DFT results

When a Ga-on-Ge substitution (Ga_Ge) in tetragonal GeNi5Si in P4/mmm, tetragonal (1-in-4 replacement) is calculated with DFT (r2SCAN), the ΔE_sub is -0.06 eV.